DFT results

Calculations on C18H14O2S2 in P-1 with rVV10 yield a computed minimum vertical band gap of 1.042 eV.
Calculations on TiGeSe in P4/nmm with PBEsol+DMFT yield a largest screened d-shell local moment in the paramagnetic phase of 0.102 μB, a largest instantaneous d-electron local moment of 1.572 μB and a mass enhancement factor of 1.152.
In experiments on unstrained As2Te3 (monoclinic, C2/m), the band gap is 1.0 eV (0 K). Calculations on monoclinic arsenic telluride (-2.4% isotropic strain within the (100) plane) with rev-vdW-DF2 yield a computed minimum vertical band gap of 0.333 eV.
With PET-MAD-S 1.6 (machine-learned potential), we obtain for AgGa2S3I in Cm a Voigt–Reuss–Hill shear modulus of 18.22 GPa, a Young's modulus (Voigt–Reuss–Hill average) of 47.24 GPa, a Poisson's ratio (Hill) of 0.297, a polycrystalline longitudinal sound velocity of 3.735 km s⁻¹, a S-wave velocity of the polycrystalline material of 2.008 km s⁻¹ and a Debye temperature ΘD from the average sound velocity of 229.2 K.